Calculated properties

Task: estimate the rev-vdW-DF2 result for Ni(CH3CH(CH2)NCHCHNCH(CH3)CH3)/NiAl(100) (Al-terminated).
Answer: shortest Ni–Al bond length between adsorbate and surface 2.35 angstrom, nearest-neighbor distance from adsorbate Ni to surface Ni 2.77 angstrom, shortest C–Al bond length between adsorbate and surface 2.03 angstrom, shortest N–Al bond length between adsorbate and surface 1.96 angstrom, largest C-C bond length inside the adsorbate 1.53 angstrom and d(Ni–N) in the adsorbate 2.03 angstrom